Nb3Hf5C8 (P4/mmm, No. 123), P_C center (site 5 of 5), 12.5% P substitution | revPBE | near-Fermi-level density of states (DOS, window half-width ≈ 0.4 eV): 0.270 states/eV per atom
CaZn5 (P6/mmm), Al substituting for Zn (6-fold site), 6.67% Al | DFT-PBE (remark: doubtful) | near-Fermi-level density of states (DOS, window half-width ≈ 0.4 eV): 0.300 states/eV per atom
CuAl2 (Cmmm), neutral Cu vacancy, 36-atom cell | DFT-PBEsol | near-Fermi-level density of states (DOS, window half-width ≈ 0.4 eV): 0.358 states/eV per atom
Au4ZrLu (C2/m, No. 12) | DFT-PBE | near-Fermi-level density of states (DOS, window half-width ≈ 0.4 eV): 0.348 states/eV per atom
WTaN2 (Pmm2, No. 25), Hf_W center, 12.5% hafnium, +1% biaxial epitaxial strain on (010), i.e. {11-20} referred to the hexagonal parent cell | DFT (LDA) | near-Fermi-level density of states (DOS, window half-width ≈ 0.4 eV): 0.344 states/eV per atom
Ti3AlN4 (P-43m) | DFT-PBEsol | near-Fermi-level density of states (DOS, window half-width ≈ 0.4 eV): 0.520 states/eV per atom
Zr4CN3 (R-3m) | DFT-PBE | near-Fermi-level density of states (DOS, window half-width ≈ 0.4 eV): 0.276 states/eV per atom
Ba3SrHg2Bi4 (Cm) | DFT-PBE | near-Fermi-level density of states (DOS, window half-width ≈ 0.4 eV): 0.237 states/eV per atom
LiGe (I4_1/amd, No. 141), Si_Ge center (site 1 of 2), 16.7% Si substitution | DFT-PBEsol | near-Fermi-level density of states (DOS, window half-width ≈ 0.4 eV): 0.215 states/eV per atom
Rb (P1) | PBE+D4 | near-Fermi-level density of states (DOS, window half-width ≈ 0.4 eV): 0.894 states/eV per atom
NbZrHfN3 (I4mm, No. 107) | DFT-PBEsol | near-Fermi-level density of states (DOS, window half-width ≈ 0.4 eV): 0.347 states/eV per atom
HfTi4N5 (R-3m), C substituting for N (site 2 of 3), 1 in 20 | DFT-PBEsol | near-Fermi-level density of states (DOS, window half-width ≈ 0.4 eV): 0.376 states/eV per atom
MoTaS3Se (P3m1), I substituting for Se, 1 in 4 | DFT (LDA) | near-Fermi-level density of states (DOS, window half-width ≈ 0.4 eV): 0.347 states/eV per atom
In4NPAs2 (R3m, No. 160) | DFT (LDA) | near-Fermi-level density of states (DOS, window half-width ≈ 0.4 eV): 0.092 states/eV per atom
BiPd (P6_3/mmc, No. 194), As_Bi center, substituted fraction x = 1/16 | DFT-PBE | near-Fermi-level density of states (DOS, window half-width ≈ 0.4 eV): 0.512 states/eV per atom
A15 SnTa3, In_Sn center, 25% In substitution | DFT (LDA) (remark: doubtful) | near-Fermi-level density of states (DOS, window half-width ≈ 0.4 eV): 1.018 states/eV per atom
W2Nb2S4TeSe3, sheet | DFT-PBEsol | near-Fermi-level density of states (DOS, window half-width ≈ 0.4 eV): 0.504 states/eV per atom | ΔE_mix vs. isostructural 2D NbWS2Se2 and 2D NbWS2Te2: 2.113 meV per atom
Al5GaN3As3 (P3m1, No. 156), Se_As center (next to 4 Al), substituted fraction x = 1/12 | DFT-PBEsol | near-Fermi-level density of states (DOS, window half-width ≈ 0.4 eV): 0.107 states/eV per atom
Ti2SiGe (P2/m, No. 10), Va_Ge^0 center, 24-atom simulation cell | DFT (LDA) | near-Fermi-level density of states (DOS, window half-width ≈ 0.4 eV): 0.756 states/eV per atom
Mo2WTaSi8 (Pmmm, No. 47) | DFT-PBEsol | near-Fermi-level density of states (DOS, window half-width ≈ 0.4 eV): 0.218 states/eV per atom | Hill-averaged shear modulus GH: 170.2 GPa | VRH Young's modulus: 404.2 GPa | Voigt-Reuss-Hill Poisson ratio ν_VRH: 0.187
HfTiIr2Si4 (Pm), Zn substituting for Si (site 4 of 4), under +2% of biaxial strain in the (001) plane (on the ordered crystal's own axes), 12.5% Zn | AM05 | near-Fermi-level density of states (DOS, window half-width ≈ 0.4 eV): 0.506 states/eV per atom
B2 RuAl (Pm-3m) | DFT-PBEsol | near-Fermi-level density of states (DOS, window half-width ≈ 0.4 eV): 0.730 states/eV per atom
copper aluminum ditelluride (R-3m, No. 166) | SCAN | near-Fermi-level density of states (DOS, window half-width ≈ 0.4 eV): 0.363 states/eV per atom
TaNbW2S8 (P1), Bi substituting for W (site 2 of 2), 1 in 4 | PBE+D3(BJ) | near-Fermi-level density of states (DOS, window half-width ≈ 0.4 eV): 0.361 states/eV per atom